Task: estimate the DFT-LDA result for the orthorhombic WMo (010) surface (space group No. 65) (8.9 Å film).
Answer: density of states within about 0.2 eV of the Fermi energy 0.872 states/eV per atom

Task: estimate the r²SCAN result for neutral Hf on the Ti site (HfTi) in hexagonal Hf$_3$Ti$_2$Ga$_3$ (space group No. 193) (32-atom cell).
Answer: density of states within about 0.4 eV of the Fermi energy 0.626 states/eV per atom and spin polarization near the Fermi level -7.98 %

Q: What does PBE+D2 give for the trigonal Al$_3$NP$_2$ (11$\bar{2}$0) surface (space group No. 156) (7.2 Å film)?
A: The theoretical minimum direct energy gap is 1.689 eV.

Q: What does DFT-LDA give for the cubic Mo$_4$GaSe$_8$ (001) surface (space group No. 216) (15.2 Å film)?
A: The density of states within about 0.2 eV of the Fermi energy is 0.545 states/eV per atom and the maximum atom-resolved spin moment is 0.000 Bohr magnetons.

Q: What does DFT-LDA give for a sheet of In$_2$GaSb$_3$Te$_9$ (remark: doubtful: the cell and its end members may not have kept one structure)?
A: The enthalpy of mixing from the two-dimensional end members InSbTe$_3$ and GaSbTe$_3$ of the same structure type is 0.191 meV per atom.

Task: estimate the GGA-PBE result for rhombohedral ScAlO$_3$ (space group No. 161).
Answer: a-axis lattice constant 5.111 angstrom, lattice parameter c 13.32 angstrom, ρ$_{calc}$ 3.963 g/cm3, avg. NN distance r$_{NN}$ 1.928 angstrom and shortest interatomic contact 1.891 angstrom
As measured, ScAlO3 (perovskite, Pnma) has a density of 4.28 g/cm³.

Q: What does r²SCAN give for a (010) film of Ba3Al2Si2 (about 10 Å thick)?
A: The theoretical bandgap is 0.00 eV.

Q: What does AM05 give for the trigonal NiZnInBi (11$\bar{2}$0) surface (space group No. 156) (8.6 Å film)?
A: The work function φ is 4.01 eV.

Q: What does GGA-PBE give for a F-on-O substitution (FO) (site 4 of 4) in orthorhombic Ba$_2$SrHf$_3$O$_9$ (space group No. 65) (1 in 18)?
A: The substitutional energy is 1.21 eV.

Q: What does vdW-DF-cx give for the (110) surface of PtNiZn2 (space group Pmmm) (6.4 Å film) (remark: doubtful: it includes the strain energy of another functional's geometry)?
A: The surface energy σ is 2.12 J m⁻².

Task: estimate the GGA-PBE result for the (110) surface of In2PAs (space group I-42d) (12.9 Å film).
Answer: avg. NN distance r$_{NN}$ 2.590 angstrom, slab thickness between the outermost nuclei 11.32 angstrom and shortest interatomic contact 2.543 angstrom

Q: What does GGA-PBEsol give for orthorhombic MgCdZn$_2$O$_4$ (space group No. 38)?
A: The bulk modulus B is 114 GPa.